Computed values

cubic perovskite RbMnF3; PBE0; mean atomic volume: 15.4 Å^3/atom